First-principles data

film of NiF$_{2}$(110) [P4$_{2}$/mnm] on Ca$_{4}$P$_{2}$O(001) [I4/mmm] by r2SCAN+rVV10 → work of separation 0.862 J/m², shortest nearest-neighbor distance across the interface 2.26 Å, interface dipole barrier 1.99 eV